Simulation summary

Compound & Case & Functional & Hirshfeld charge on Rh in the product [e] \\
\hline
gas-phase HBr oxidative addition at the rhodium center of [Rh(acac)(CO)] affording [RhH(acac)Br(CO)] & acac: acetylacetonate & ωB97X-D3(BJ) & 0.40 \\